Simulation summary

- Ca4AgAuN2 (C2/m), 2 + 2 superlattice: DFT-r2SCAN average bond length from Ag to its 2 closest atoms 2.810 Å, average bond length from Au to its 2 closest atoms 2.860 Å
- MgZnC (P4/mmm), 2 + 2 superlattice: TM ΔH_f 0.44 eV/atom
- YScC3N6 (P21/m), 2 + 2 superlattice: DFT-PBEsol average volume per atom 11.6 A^3/atom
- ordered Cd0.5Hg0.5Ru2P (C2/m), 2 + 2 superlattice: DFT-r2SCAN ρ 10.46 g/cm^3, average distance from each atom to its closest neighbor 2.437 Å, unit cell dimension a 13.28 Å, cell length b 3.096 Å, c-axis length 12.04 Å, conventional unit-cell parameter β 90.23 deg